Computed values

[hybrid DFT (HSE06)] monoclinic zirconium dioxide, nitrogen–chlorine defect pair (N_O–Cl_O), charge -1, spin 1/2, on the O site with 4 Zr at a mean 2.21 Å and the O site with 3 Zr at a mean 2.09 Å, about C1 symmetry, nucleus: Zr with 6 O at 2.10 to 2.28 Å and 1 Cl at 2.42 Å, with the most spin (remark: hardly checked against measurements for such a metal; the orbital term is left out, and may be large; the isotropic part lacks core polarization): axial ⁹¹Zr hyperfine coupling b (A∥ = a + 2b) = -10.3 MHz